Calculated properties

We ran r2SCAN+U on Ni4MnO5 (P63/mmc) and found that its largest atom-resolved magnetic moment is 4.20 μ_B, its magnetisation μ0M is 0.00 T and its min(E_non-FM) − EFM is -91 meV per magnetic atom. We ran PBE on Rb2FeF6 (I4/mmm) and found that its largest atom-resolved magnetic moment is 1.59 μ_B, its magnetisation μ0M is 0.14 T and its min(E_non-FM) − EFM is 0.0 meV per magnetic atom.